Simulation summary

Crystal & System & Method & Remark & ε(+1/0) − E$_{VBM}$ of bixbyite In$_2$O$_3$ [eV] \\
\hline
oxygen vacancy after N addition in the near-interface region of Al$_2$O$_3$ (amorphous) on In$_2$O$_3$(001) (bixbyite) & within non-crystalline Al$_2$O$_3$, 5.2 Å from interface no. 1 & HSE06 & one site in one model; a metastable level; includes a wider rearrangement of the stack; this method missed its lab check & 1.99 \\